compound	space group	method	remark	particle elongation (Gibbs–Wulff construction)	flatness of the equilibrium crystal habit	percentage of total facet area from the dominant form in the equilibrium morphology [%]	mean specific surface energy of the Wulff polyhedron [J m⁻²]	energy of formation of a 5 nm nanocrystal [eV/atom]	Wulff shape sphericity Ψ
NiAs-type AlAs	P63/mmc	r2SCAN+rVV10	with most of the surface rearranged	1.19	1	80	0.71	-0.218	0.93